Task: estimate the DFT (r2SCAN) result for the hexagonal FeGe (10-11) surface (top layer half a layer of Fe, then Ge).
Answer: surface energy 1.51 J/m²

Q: What does DFT (r2SCAN) give for the CuCr2O6 (01-1) surface (P-1) (top layer O, then Cr)?
A: The surface energy is 0.35 J/m².

Q: What does DFT (r2SCAN) give for the fluorite-type PtGa2 (100) surface (top layer half a layer of Pt, then 2 Ga)?
A: The surface energy is 1.49 J/m².

Q: What does DFT (r2SCAN) give for the (001) surface of Y2IrGe2 (C2/m) (ending in YGe over YIr)?
A: The surface energy is 1.14 J/m².